Simulation summary

Compound; Case; Theory; Remark; net growth per cycle of nickel at a deposition temperature of 400 °C [atoms/nm²]; net growth per cycle of silicon at a deposition temperature of 400 °C [atoms/nm²]
thermal ALD of NiSi on Ni/Si-terminated NiSi(111) from Ni(dmap)2, then SiH3CH3; doses: 10 Pa for 2 s then 100 Pa for 10 s, with 5 s purges, dmap: 1-dimethylamino-2-propoxide; a mean-field microkinetic model on RPBE//rev-vdW-DF2 (worse than guessing on published processes); "this model missed its lab check; the precursor already loosens a ligand as it lands; the model has no sink for the precursor's carbon, so any that stays limits growth; saturation is unsure, as dense layers rebuild the surface; no growth of NiSi, with solid SiO2 favoured; that may be false, as this functional puts deposition too far uphill; not yet steady"; 0.010; 0.032